According to r2SCAN, Pt2InSe3 (P-3m1, trigonal) has a shear modulus μ of 28 GPa and a modulus of elasticity of 71 GPa. According to r2SCAN, La5IrSe4 (I4/mmm, tetragonal) has a shear modulus μ of 35 GPa and a modulus of elasticity of 90 GPa. At the r2SCAN level, TaSiAs (P4/nmm) shows a shear modulus μ of 109 GPa and a modulus of elasticity of 269 GPa. At the r2SCAN level, MnFeCo2P2 (Pmc21, orthorhombic) shows a shear modulus μ of 107 GPa and a modulus of elasticity of 273 GPa. According to r2SCAN, Zr7Pd3 (P4/mmm, tetragonal) has a shear modulus μ of 49 GPa and a modulus of elasticity of 130 GPa. At the r2SCAN level, BiTeSe (C2/m, monoclinic) shows a shear modulus μ of 6 GPa and a modulus of elasticity of 15 GPa. According to r²SCAN+rVV10, Na2Cd(SO4)2 (C2/c) has a shear modulus μ of 28 GPa and a modulus of elasticity of 72 GPa. According to r²SCAN+rVV10, Sc4BS3 (Cmmm, orthorhombic) has a shear modulus μ of 77 GPa and a modulus of elasticity of 187 GPa. At the PBEsol level, CeB2C2 (P4/mbm) shows a shear modulus μ of 134 GPa and a modulus of elasticity of 321 GPa. According to r2SCAN, Sc10Sn3Te3 (P-62m, hexagonal) has a shear modulus μ of 44 GPa and a modulus of elasticity of 111 GPa. According to r²SCAN+rVV10, DySbTe2Se (R3m) has a shear modulus μ of 25 GPa and a modulus of elasticity of 61 GPa. According to PBEsol, Ag5Zn8 (I-43m) has a shear modulus μ of 57 GPa and a modulus of elasticity of 146 GPa.